First-principles data

[r2SCAN+SOC] Sc3AgZn8 (space group P3m1) (remark: doubtful: it includes the strain energy of another functional's geometry): mixing enthalpy with respect to P63/mmc ScZn2 and P63/mmc AgZn2 = -30.94 meV atom⁻¹
[r²SCAN] ScAgZn4 (space group P63mc) (remark: doubtful): mixing enthalpy with respect to P63/mmc ScZn2 and P63/mmc AgZn2 = -7.328 meV atom⁻¹